Computed values

DFT-HSE06 predicts that Mg2TiGeN4 (Pmn2_1) has a hole effective mass (harmonic mean over directions) of 1.374 m_0.
TASK predicts that CuGaTeS (Cc) has a hole effective mass (harmonic mean over directions) of 0.346 m_0.